With DFT (r2SCAN), we obtain for P trapped at a vacancy of Ru in RuO2 in P42/mnm (P next to 6 O, including the vacancy's formation, P taken from P2 gas, removed Ru referred to the pure element) (remark: not checked against measurements; run without spin, though r2SCAN would give the crystal moments) an energy of solution ΔE_sol (ZPE not included) of -2.78 eV and a heat of solution with zero-point correction of -2.72 eV. With r2SCAN+rVV10 on r2SCAN geometries, we obtain for an extra Be atom in amorphous fluorosilicate glass (SiOF) with 7% F (charge state q = +2, electron chemical potential at midgap, average over the cells' most stable sites) (remark: not checked against measurements; the glass is a bond-switching model) an E_sol (ref. bulk Be) of 1.28 eV and a solution energy referenced to the isolated Be atom of -2.60 eV. With RPBE on r2SCAN geometries, we obtain for Be on the Ti site (Be_Ti) in TiTaN2 in I4_1/amd, tetragonal (ordered phase of the alloy) (remark: not checked against measurements) a dissolution energy of Be with elemental bulk Be and Ti as reference states of 1.83 eV. Calculations on In at an interstitial site (In_i) in Ti3SiC2 in P6_3/mmc, hexagonal with DFT (r2SCAN) (remark: not checked against measurements; it pushes an atom of Si off its site) yield a dissolution energy of In, referenced to bulk In of 1.82 eV. Calculations on an extra Y atom in H-free amorphous silicon oxycarbide with 9% C (charge state q = +3, electron chemical potential at midgap, average over the cells' most stable sites) with PBEsol on r2SCAN geometries (remark: not checked against measurements; the glass is a bond-switching model) yield an E_sol (ref. bulk Y) of -0.15 eV and a solution energy referenced to the isolated Y atom of -4.76 eV. With optB86b-vdW on r2SCAN geometries, we obtain for Ni on the Si site (Ni_Si) in ZrSi2 in Cmcm, orthorhombic (lowest-energy inequivalent site) (remark: not checked against measurements) a dissolution energy of Ni with elemental bulk Ni and Si as reference states of -0.07 eV. With optB86b-vdW on r2SCAN geometries, we obtain for Pt on the C site (Pt_C) in MoC in P-6m2, hexagonal (rich limits from the elemental reference phases or the onset of spontaneous vacancy formation, neglecting secondary compound phases) (remark: not checked against measurements) a solution energy of Pt under Mo-rich conditions, relative to bulk Pt of 6.48 eV and a solution energy of Pt under C-rich conditions, relative to bulk Pt of 6.93 eV. Calculations on Re on the Mo site (Re_Mo) in MoN in Pnma, orthorhombic (rich limits from the elemental reference phases or the onset of spontaneous vacancy formation, neglecting secondary compound phases) with DFT (r2SCAN) (remark: not checked against measurements; the perfect host can distort, which makes this less sure) yield a solution energy of Re under Mo-rich conditions, relative to bulk Re of 1.30 eV and a solution energy of Re under N-rich conditions, relative to bulk Re of 0.28 eV. With DD-PBE0 on r2SCAN geometries, we obtain for Ge_i in amorphous Zr2Al2O7 (net charge 0, mean of per-cell minimum-energy sites) (remark: not checked against measurements; a learned potential made the glass) a solution energy referenced to the isolated Ge atom of -0.45 eV. With PBEsol on r2SCAN geometries, we obtain for an extra Au atom in amorphous Ni60Nb40 (relaxed from the largest voids, mean over sites) (remark: not checked against measurements; a learned potential made the glass) an E_sol (ref. bulk Au) of 0.81 eV and an E_sol(TS) of the lowest-barrier hop, ref. bulk Au of 1.99 eV. With optB86b-vdW on r2SCAN geometries, we obtain for Hf on the Si site (Hf_Si) in TaSi2 in P6_222, hexagonal (rich limits from the elemental reference phases or the onset of spontaneous vacancy formation, neglecting secondary compound phases) (remark: not checked against measurements) a solution energy of Hf under Ta-rich conditions, relative to bulk Hf of 0.99 eV and a solution energy of Hf under Si-rich conditions, relative to bulk Hf of 1.67 eV. With DFT (r2SCAN), we obtain for an added Mn atom in a-SiN:H (H content 20 at.%) (charge state q = +2, electron chemical potential at midgap, average over the cells' most stable sites) (remark: not checked against measurements; the glass is a bond-switching model; the guest binds to a flaw of the glass in some cells) an E_sol (ref. bulk Mn) of 1.74 eV and a solution energy referenced to the isolated Mn atom of -1.48 eV. Calculations on an interstitial Ir atom in a-SiOₓ (x = 1.5) (charge state q = -1, electron chemical potential at midgap, average over the cells' most stable sites) with HSE06 on r2SCAN geometries (remark: not checked against measurements; the glass is a bond-switching model) yield a solution energy referenced to the isolated Ir atom of -5.25 eV. Calculations on an extra Rh atom in amorphous HfAl2O5 (charge +2, Fermi level at mid-gap, mean over cells' lowest sites) with DD-PBE0 on r2SCAN geometries (remark: not checked against measurements; a learned potential made the glass; the glass settled further in some cells) yield a solution energy referenced to the isolated Rh atom of -2.35 eV. Calculations on Rh on Ti's site in Ti5Si3 in P63/mcm (the lowest of the inequivalent sites) with DFT (r2SCAN) (remark: not checked against measurements) yield a dissolution energy of Rh with elemental bulk Rh and Ti as reference states of 0.01 eV. Calculations on one He atom in borosilicate glass with four B to 15 Si (modelled as Si30B8O72) (at one cell's lowest site, centred 3.21 Å from the nearest atom of the undisturbed glass, closest contact He to O 3.21 Å) with r2SCAN on r2SCAN+rVV10 geometries (remark: not checked against measurements; the glass is a bond-switching model) yield a solution energy E_sol (gas-phase reference, negative = bound) of -0.01 eV. Calculations on In on N's site in Nb2N in P-31m (the lowest of the inequivalent sites) with PBEsol on r2SCAN geometries (remark: not checked against measurements) yield an In impurity formation energy, referenced to bulk In and N2 of 9.71 eV. With PBEsol on rescaled r2SCAN geometries, we obtain for P trapped at a vacancy of Al in Mo3Al in Pm-3n (P next to 12 Mo, including the vacancy's formation, P taken from PH3 with release of H2, removed Al referred to the pure element) (remark: not checked against measurements) an energy of solution ΔE_sol (ZPE not included) of -0.18 eV and a solution energy including r2SCAN zero-point energy of -0.38 eV. With r2SCAN+rVV10 on r2SCAN geometries, we obtain for Ge_i in amorphous Si2N2O (net charge 0, mean of per-cell minimum-energy sites) (remark: not checked against measurements; a learned potential made the glass; the guest binds to a flaw of the glass in some cells) an E_sol (ref. bulk Ge) of 1.39 eV and a solution energy referenced to the isolated Ge atom of -2.66 eV. Calculations on In on Si's site in Mo3Si in Pm-3n (rich limits set by the pure elements or spontaneous vacancies, ignoring other compounds) with RPBE on r2SCAN geometries (remark: not checked against measurements) yield a solution energy of In under Mo-rich conditions, relative to bulk In of 1.03 eV and a solution energy of In under Si-rich conditions, relative to bulk In of 2.26 eV. Calculations on S trapped at a vacancy in W in Pm-3n (the lowest of the inequivalent W sites, S next to 8 W, including the vacancy's formation, S taken from S2 gas) with r2SCAN+rVV10 on rescaled r2SCAN geometries (remark: not checked against measurements) yield an energy of solution ΔE_sol (ZPE not included) of 1.36 eV and a solution energy including r2SCAN zero-point energy of 1.39 eV. Calculations on Ag on the Si site (Ag_Si) in RuSi in Pm-3m, cubic with PBEsol on r2SCAN geometries (remark: not checked against measurements; may not be converged with the cell's size) yield a dissolution energy of Ag with elemental bulk Ag and Si as reference states of 2.40 eV. With PBEsol on r2SCAN geometries, we obtain for Co_i in amorphous WO3 (charge state q = +2, electron chemical potential at midgap, average over the cells' most stable sites) (remark: not checked against measurements; a learned potential made the glass; the glass settled further in some cells) an E_sol (ref. bulk Co) of -1.55 eV and a solution energy referenced to the isolated Co atom of -7.37 eV. Calculations on Ti_i in amorphous Ru50Ti50 (inserted into the largest voids, then relaxed, average over sites) with RPBE on r2SCAN geometries (remark: not checked against measurements; a learned potential made the glass) yield an E_sol (ref. bulk Ti) of -0.45 eV and an E_sol(TS) of the lowest-barrier hop, ref. bulk Ti of 0.93 eV.